{"formula": "DB_Si (Ge2O back-bond configuration) near the Si0.75Ge0.25(001)/SiO2/HfO2 interface (Si0.75Ge0.25 at the in-plane lattice constant of Si)", "case": "0.4 Å into the Si0.75Ge0.25 from interface 4, the lower (001) face of Si0.75Ge0.25 against SiO2, total charge 0, reaction: Si-H + HCl → Si-Cl + H2", "xc": "r2SCAN meta-GGA", "remark": "one path at one site in one model; not checked against measurements", "energy of the separated products relative to the separated reactants [eV]": -0.90}
{"formula": "amorphous In-Ga-Zn oxide (In:Ga:Zn = 3:1:1)", "case": "O atom (neighbours Zn at 1.86 Å (which has 3 O), Zn at 1.93 Å (4 O), Zn at 1.94 Å (4 O); 3.38 Å from the defect) at an O vacancy with one H 3.9 Å away (charge -1; as H on metal; the missing O was bonded to 2 In and 1 Zn; the metals nearest to the vacant site are Ga at 1.1 Å, Zn at 1.8 Å, Zn at 2.0 Å, In at 3.3 Å and Zn at 3.4 Å)", "xc": "r2SCAN meta-GGA", "remark": "not checked against measurements; a learned potential made the glass; it may ionize in a larger cell; metals trap two of the electrons, and in HSE06 such forms are almost never as stable as charge +1; without the cell's charged background, about 0.2 eV higher per unit of positive charge; with the core hole its sign may differ", "O 1s XPS binding energy shift (initial-state approximation) referenced to the mean of all O sites in the defect-free film [eV]": -0.47, "initial-state O 1s core-level binding energy shift relative to the same atom in the defect-free structure [eV]": -0.85}
{"formula": "cubic NiSi2", "sg": "Fm-3m, cubic", "case": "Ir atom occupying a Ni lattice site", "xc": "r2SCAN meta-GGA", "remark": "not checked against measurements", "solution energy of Ir relative to bulk Ir and bulk Ni [eV]": -0.84}
{"formula": "monoclinic Ga2O3", "case": "Fe atom occupying a Ga lattice site next to a H interstitial defect, global-minimum configuration found for each charge state", "xc": "HSE06 hybrid DFT", "remark": "the supercell may bias an open shell's anisotropy; not checked against measurements", "gradient of formation energy against tensile biaxial strain, (001) plane, charge +1, p-type limit (E_F at VBM) [meV/%]": -68, "∂E_form/∂ε for [100] uniaxial loading with free lateral relaxation, tensile strain positive, charge +1, Fermi energy at the VBM [meV/%]": -22}
{"formula": "orthorhombic Si2N2O", "sg": "Cmc2_1, orthorhombic", "case": "sinoite structure (c < b < a), shear system (001)[110], all other stresses zero", "xc": "r2SCAN meta-GGA", "remark": "on a k-mesh that may miss the band edges", "computed E_g at 31.5% strain in shear [eV]": 4.35}
{"formula": "MgCl2 stacked parallel on PtSe2 at the halfway registry between AbC AbC and AbC BcA", "case": "site order bottom to top, uppercase = anion, coherently strained layers", "xc": "rev-vdW-DF2", "remark": "not checked against measurements", "change in electrostatic potential from the bottom vacuum to the top vacuum [mV]": 174.2}
{"formula": "aqueous scission of the Si-Si bond in Si(OH)2-Si by water, assisted by H3PO4, on the edge of a 10-atom silicon cage terminated with H, a cluster model of Si (100)", "case": "1 M etchant, 3 more waters treated explicitly, associative channel", "xc": "LC-ωPBE-D3(BJ)/SMD//B3LYP-D4", "remark": "this method missed its lab check; the change with temperature is unreliable", "log10 k (Eyring, per bond, k in s⁻¹, 80 °C, 1 M etchant)": -3.7, "log10 k (Eyring, per bond, k in s⁻¹, 160 °C, 1 M etchant)": -2.8}
{"formula": "Al(N(CH3)2)(MeCp) adsorbed on Al-terminated D023-ZrAl3(110)", "xc": "rev-vdW-DF2", "net charge of the adsorbed species by Bader analysis [e]": -0.70, "work function shift on adsorption at 1 adsorbate per 2.45 nm² [eV]": -0.44, "top harmonic vibrational frequency of the adsorbed species [1/cm]": 3120}
{"formula": "Al4Sb3As", "sg": "P-43m", "case": "Cl on Sb's site, an ordered alloy", "xc": "DD-RSH-CAM", "r_min(Cl–Al), charge state q = 0 [Å]": 2.35, "magnitude of the Cl displacement from its lattice site for defect charge 0 [Å]": 1.07}
{"formula": "cubic AlMo3", "sg": "Pm-3n, cubic", "case": "Ni atom occupying an Al lattice site", "xc": "r2SCAN meta-GGA", "remark": "not checked against measurements", "solution energy of Ni relative to bulk Ni and bulk Al [eV]": 1.31}
{"formula": "bare Ti(0001) surface", "case": "ordered monolayer of the carboxylic acid C13H26O2 (R-COOH → RCOO* + ½ H2, R = dodecyl), packing density 5.39 molecules/nm², 2 per supercell", "xc": "rev-vdW-DF2", "remark": "this kind of calculation missed its lab check; r2SCAN+rVV10's magnetism here may be an artefact; a carboxylate has bent over, and binds through its carbon too; without spin, though the layer may be magnetic", "monolayer thickness d between the uppermost atoms of the uncoated substrate and of the molecules, neglecting H [Å]": 15.3}
{"formula": "ZrHfO4", "sg": "Pc, monoclinic", "case": "N atom occupying an O lattice site next to a W atom occupying a Hf lattice site, polar orthorhombic phase, Hf and Zr in alternate (001) planes, charge -1, spin 1, on the O site with 2 Hf and 2 Zr at a mean 2.19 Å, about C1 symmetry, nucleus: Hf with 6 O at 2.06 to 2.24 Å and 1 N at 2.19 Å, 3.42 Å from the atom with the most spin", "xc": "PBEsol on HSE06 geometries", "remark": "hardly checked against measurements for such a metal; the isotropic part lacks core polarization", "¹⁷⁷Hf isotropic hyperfine parameter a_iso [MHz]": 14.4, "¹⁷⁷Hf anisotropic hyperfine parameter b (A∥ = a + 2b) [MHz]": 0.57}
{"formula": "bulk AlAs (F-43m) in which 3.12% of the aluminum sites are occupied by beryllium (impurity density 6.8×10²⁰ cm⁻³)", "case": "without spin-orbit coupling, periodic arrangement of neutral dopant atoms, undoped bulk r2SCAN cell dimensions", "xc": "HSE06 on r2SCAN geometries", "remark": "not checked against measurements", "ΔE_VBM (doped minus undoped, host cores aligned) [eV]": 0.106, "spectral weight P_Km(k) of the valence band edge state [%]": 99, "beryllium character of the valence band edge [%]": 0.9, "CBM energy of the doped crystal relative to the pristine CBM, after alignment at the host cores [eV]": 0.068, "CBM spectral weight [%]": 100, "proportion of the CBM wavefunction residing on Be [%]": 0.9}
{"formula": "In-Ga-Zn oxide (amorphous, 4:1:1 metal atomic ratio)", "case": "In atom (bonded to 5 O at 2.06 to 2.47 Å), defect-free quenched configuration #5", "xc": "r2SCAN meta-GGA", "remark": "such values missed their lab check, which had only other elements; a learned potential made the glass", "¹¹⁵In NQCC (C_Q) [MHz]": 271, "quadrupolar asymmetry parameter η_Q": 0.27}
{"formula": "a-Al2O3 (7.2 OH/nm²)", "case": "O atom (bonded to C and Ti, and to Al of the surface; O-C 1.44 Å, O-Ti 1.99 Å, O-surface Al 1.89 Å) of intact adsorbed Ti(OiPr)4, adsorption density 0.45 nm⁻²", "xc": "PBEsol ΔSCF on r2SCAN+rVV10 geometries", "remark": "its lab check passed, but had no case like this; one small patch, and a learned potential made the glass; the surface is metastable, as it has a lower form; a bond of the surface opens", "E_B(O 1s) (adsorbate-free surface E_vac = 0, calibrated to one experimental line) [eV]": 536.86, "O 1s BE shift from the substrate signal [eV]": 0.81}
{"formula": "initially unpassivated NbN(100) with hydrogen adsorbed to an areal density of 20.6 atoms/nm²", "case": "0.78 nm² surface cell", "xc": "r2SCAN+rVV10", "remark": "a rebuilt layer, which a real surface needn't reach; from a provisional projection", "initial mean ICOHP of intact Nb–N backbonds, surface Nb later bonded to 1 added H [eV]": -3.46, "mean ICOHP of the intact Nb–N back bonds after modification, for surface Nb bonded to 1 added H [eV]": -3.29}